Within ωB97M-V/C-PCM//B3LYP-D4 with no outer waters, [Pt(OH)4(H2O)2](aq) + NH3(aq) = [Pt(NH3)(OH)4(H2O)](aq) + H2O (remark: not checked against measurements, and ωB97M-V/SMD's mean absolute error on binding constants is 9.3 log units) is found to have a decadic logarithm of Keq at 25 °C of 12.4.

A Ga atom (neighbours O at 1.86, 1.90, 1.94, 2.05 and 2.07 Å; nearest metal Ga at 2.77 Å; 2.53 Å from the defect) at interstitial H (charge +1; as a hydroxyl; nearest metals Ga at 2.5 Å, In at 2.6 Å, In at 2.7 Å, Ga at 2.9 Å and Zn at 3.0 Å) in amorphous mixed oxide of indium, gallium and zinc in the atomic proportions 1:1:2 was studied in HSE06 on r²SCAN geometries (remark: such values missed their lab check; a learned potential made the glass), where its nuclear quadrupole coupling constant C_Q of ⁷¹Ga equals 13.6 MHz and its electric field gradient asymmetry parameter equals 0.73.

Within HSE06 hybrid DFT, Hg on Al's site in wurtzite AlN (space group P63mc) (charge 0, spin 1/2, about C3v symmetry, nucleus: N with 4 Al at 1.91 to 1.92 Å, 5.25 Å from the atom with the most spin) is found to have an isotropic ¹⁴N hfcc of 4.79 MHz, an axial part b of the ¹⁴N hyperfine interaction (A∥ = a_iso + 2b) of 1.42 MHz, a ¹⁴N NQCC of 0.22 MHz, an asymmetry parameter η of 0.00, a Voronoi spin population of the atom of 0.027 electrons and a s-projected spin magnetization within the atom's PAW sphere of 0.002 electrons.

Within r²SCAN molecular dynamics, the recoil ejection of SiH2 from the surface of (100)-oriented Si0.5Ge0.5 (2×1 reconstruction, starting termination of one H per dimer atom, subsequent HF uptake of 2.4 nm⁻²) (5.216 eV center-of-mass recoil of SiH2 along the outward normal, with its Si atom 2.95 Å below the highest atom and 2 Si-Ge bonds to the substrate, cell area 1.22 nm², T = 0 K, one trajectory) is found to have a magnetic moment summed over the atomic spheres of the SiH2 at 10.3 fs of 0.00 μ_B, a magnetic moment summed over the atomic spheres of the SiH2 at 20.8 fs of 0.00 μ_B, a magnetic moment summed over the atomic spheres of the SiH2 at 34.3 fs of 0.04 μ_B, a magnetic moment summed over the atomic spheres of the SiH2 at 55.3 fs of 0.04 μ_B, a magnetic moment summed over the atomic spheres of the SiH2 at 83.8 fs of 0.03 μ_B and a magnetic moment summed over the atomic spheres of the SiH2 at 115.3 fs of 0.00 μ_B.